When the reaction Ru(PhEt)(chd)* → Ru(cyclo[C(CH2CH2)CHCHCHCHCH])(chd)* + H* on Ru(10-15) (PhEt: ethylbenzene, chd: 1,3-cyclohexadiene) is calculated with harmonic transition-state theory on rev-vdW-DF2 (remark: this method missed its lab check on barriers; a bond is so stretched that an adsorbate may be little more than its pieces), the log10 of the forward rate constant in s⁻¹ (200 °C) is 8.1, the log10 of the forward rate constant in s⁻¹ (300 °C) is 8.9, the log10 of the forward rate constant in s⁻¹ (400 °C) is 9.4 and the log10 of the backward rate constant in s⁻¹ (300 °C, per site at unit coverages) is 8.2.
We ran harmonic transition-state theory on optB88-vdW//rev-vdW-DF2 on CHNH₂* dissociation to CNH₂* + H* on the IrAl(110) surface exposing both Al and Ir (remark: the same calculation in rev-vdW-DF2 missed its lab check on barriers) and found that its log10 of the forward rate constant in s⁻¹ (200 °C) is 3.1, its log10 of the forward rate constant in s⁻¹ (300 °C) is 4.8, its log10 of the forward rate constant in s⁻¹ (400 °C) is 6.0 and its log10 of the backward rate constant in s⁻¹ (300 °C, per site at unit coverages) is 1.4.
We ran harmonic transition-state theory on r2SCAN+rVV10//rev-vdW-DF2 on the reaction Mo((CH3)3CN)2(N(CH3)2)2* → Mo((CH3)3CN)2(N(CH3)2)* + N(CH3)2* on Si-terminated Mo3Si(110) (remark: the same calculation in rev-vdW-DF2 missed its lab check on barriers; the barrier may be far too high, as the path may not begin at the reactant's lowest pose) and found that its log10 of the forward rate constant in s⁻¹ (200 °C) is 4.2, its log10 of the forward rate constant in s⁻¹ (300 °C) is 5.8, its log10 of the forward rate constant in s⁻¹ (400 °C) is 6.9, its log10 of the backward rate constant in s⁻¹ (300 °C, per site at unit coverages) is -2.9 and its log10 of the reaction probability per collision from the gas (300 °C) is 0.0.
When the reaction MoCp(CO)2(NO)* + H* → Mo(CO)2(NO)* + CpH* on Mo(110) is calculated with harmonic transition-state theory on RPBE//rev-vdW-DF2 (remark: only an estimate, as no saddle converged), the log10 of the forward rate constant in s⁻¹ (200 °C, per site at unit coverages) is -29.2, the log10 of the forward rate constant in s⁻¹ (300 °C, per site at unit coverages) is -21.6, the log10 of the forward rate constant in s⁻¹ (400 °C, per site at unit coverages) is -16.3 and the log10 of the backward rate constant in s⁻¹ (300 °C, per site at unit coverages) is -12.1.
We ran harmonic transition-state theory on optB88-vdW//rev-vdW-DF2 on the CH₂CCCHCHC + O → CHCCCHCHC + OH reaction with all species adsorbed on Rh(211) (remark: the same calculation in rev-vdW-DF2 missed its lab check on barriers) and found that its log10 of the forward rate constant in s⁻¹ (200 °C, per site at unit coverages) is 1.6, its log10 of the forward rate constant in s⁻¹ (300 °C, per site at unit coverages) is 3.7, its log10 of the forward rate constant in s⁻¹ (400 °C, per site at unit coverages) is 5.1 and its log10 of the backward rate constant in s⁻¹ (300 °C, per site at unit coverages) is 1.2.
We ran harmonic transition-state theory on optB88-vdW//rev-vdW-DF2 on the reaction Al(CH3CH(CH3)O)(N(CH3)2)2* → Al(CH3CH(CH3)O)(N(CH3)2)* + N(CH3)2* on Al-terminated Al3Ti(110) (remark: the same calculation in rev-vdW-DF2 missed its lab check on barriers) and found that its log10 of the forward rate constant in s⁻¹ (200 °C) is 7.2, its log10 of the forward rate constant in s⁻¹ (300 °C) is 8.3, its log10 of the forward rate constant in s⁻¹ (400 °C) is 9.2, its log10 of the backward rate constant in s⁻¹ (300 °C, per site at unit coverages) is 6.8 and its log10 of the reaction probability per collision from the gas (300 °C) is 0.0.
When CHC(ads) → C2(ads) + H(ads) on hexagonal MoSi₂(101̄1) (Si termination) is calculated with harmonic transition-state theory on RPBE//rev-vdW-DF2 (remark: the barrier may be too low, as DFT didn't follow the whole path), the log10 of the forward rate constant in s⁻¹ (200 °C) is -4.2, the log10 of the forward rate constant in s⁻¹ (300 °C) is -1.0, the log10 of the forward rate constant in s⁻¹ (400 °C) is 1.2 and the log10 of the backward rate constant in s⁻¹ (300 °C, per site at unit coverages) is 7.2.
We ran harmonic transition-state theory on RPBE//rev-vdW-DF2 on the reaction NiF2* → NiF* + F* on Ni/Si-terminated NiSi(111) (remark: the saddle has no imaginary mode on a rigid slab; the surface itself rearranges; the barrier may be too low, as DFT didn't follow the whole path) and found that its log10 of the forward rate constant in s⁻¹ (200 °C) is 12.1, its log10 of the forward rate constant in s⁻¹ (300 °C) is 12.2 and its log10 of the forward rate constant in s⁻¹ (400 °C) is 12.3.
We ran harmonic transition-state theory on r2SCAN+rVV10//rev-vdW-DF2 on the reaction CH3CH(CH3)NC(CH3)NC(CH)CH3* → CH3CH(CH3)NCCH3* + CH3C(CH)N* on Al/Ni-terminated NiAl(110) (remark: the same calculation in rev-vdW-DF2 missed its lab check on barriers) and found that its log10 of the forward rate constant in s⁻¹ (200 °C) is 2.7, its log10 of the forward rate constant in s⁻¹ (300 °C) is 4.5, its log10 of the forward rate constant in s⁻¹ (400 °C) is 5.8 and its log10 of the backward rate constant in s⁻¹ (300 °C, per site at unit coverages) is 4.4.
We ran harmonic transition-state theory on rev-vdW-DF2 on the reaction SiI2OCH3* → SiIOCH3* + I* on Si-terminated NbSi2(10-12) (remark: this method missed its lab check on barriers) and found that its log10 of the forward rate constant in s⁻¹ (200 °C) is 11.4, its log10 of the forward rate constant in s⁻¹ (300 °C) is 11.6 and its log10 of the forward rate constant in s⁻¹ (400 °C) is 11.7.
When CHCHCHCHCCHO* dissociation to CCHCHCHCCHO* + H* at the (211) surface of iridium is calculated with harmonic transition-state theory on RPBE//rev-vdW-DF2, the log10 of the forward rate constant in s⁻¹ (200 °C) is 7.0, the log10 of the forward rate constant in s⁻¹ (300 °C) is 8.2, the log10 of the forward rate constant in s⁻¹ (400 °C) is 9.0 and the log10 of the backward rate constant in s⁻¹ (300 °C, per site at unit coverages) is 8.9.
When dissociation of adsorbed SiHN(CH₃)₂ into SiN(CH₃)₂* and H* on Si-terminated C54 TiSi₂(111) is calculated with harmonic transition-state theory on optB88-vdW//rev-vdW-DF2 (remark: the same calculation in rev-vdW-DF2 missed its lab check on barriers), the log10 of the forward rate constant in s⁻¹ (200 °C) is 7.3, the log10 of the forward rate constant in s⁻¹ (300 °C) is 8.3, the log10 of the forward rate constant in s⁻¹ (400 °C) is 9.0 and the log10 of the backward rate constant in s⁻¹ (300 °C, per site at unit coverages) is 9.8.